{"formula": "amorphous SiO2 with 4.1×10¹⁴ OH/cm²", "case": "tetrakis(dimethylamido)zirconium adsorbed on a full inhibitor layer of (dimethylamino)trimethylsilane (bound by SiMe3(NMe2) + H* → SiC3H9* + C2H7N; 2.8 per nm²), cell footprint 1.45 nm²", "xc": "transition-state theory on optB88-vdW//r2SCAN+rVV10", "remark": "not checked against measurements; one patch of a glass that a learned potential made; the slab has a lower form; with estimated vibrations", "Ea(molecular desorption, 250 °C) in the Arrhenius rate law [eV]": 0.89, "log10 of the molecular desorption rate constant in s⁻¹ at 150 °C": 8.3, "log10 of the molecular desorption rate constant in s⁻¹ at 250 °C": 10.4, "log10 of the molecular desorption rate constant in s⁻¹ at 350 °C": 11.7}
{"formula": "a-Si3N4 with an areal density of 4.3 per nm² for NH2 and 4.3 per nm² for NH", "case": "bis(ethylcyclopentadienyl)ruthenium adsorbed on a full inhibitor layer of butyltrihydroxysilane (bound by Si(nBu)(OH)3 + NH2* → SiC4H11O3* + NH3; 3.4 per nm²), less one molecule per cell,, cell footprint 1.16 nm²", "xc": "transition-state theory on r2SCAN+rVV10", "remark": "not checked against measurements; one patch of a glass that a learned potential made; the reference layer relaxed to a lower form; the slab has a lower form; with estimated vibrations", "Ea(molecular desorption, 250 °C) in the Arrhenius rate law [eV]": 1.14, "log10 of the pre-exponential factor for molecular desorption in s⁻¹ at 250 °C": 18.2, "log10 of the molecular desorption rate constant in s⁻¹ at 150 °C": 4.6, "log10 of the molecular desorption rate constant in s⁻¹ at 250 °C": 7.3, "log10 of the molecular desorption rate constant in s⁻¹ at 350 °C": 9.0}
{"formula": "amorphous Al2O3 with 7.2×10¹⁴ OH/cm²", "case": "dichlorodimethylsilane adsorbed, cell footprint 1.11 nm²", "xc": "transition-state theory on rev-vdW-DF2//r2SCAN+rVV10", "remark": "not checked against measurements; one patch of a glass that a learned potential made; the slab has a lower form", "Ea(molecular desorption, 250 °C) in the Arrhenius rate law [eV]": 0.70, "log10 of the molecular desorption rate constant in s⁻¹ at 150 °C": 9.5, "log10 of the molecular desorption rate constant in s⁻¹ at 250 °C": 11.1, "log10 of the molecular desorption rate constant in s⁻¹ at 350 °C": 12.1, "log10 of the molecular desorption rate constant in s⁻¹ at 450 °C": 12.9}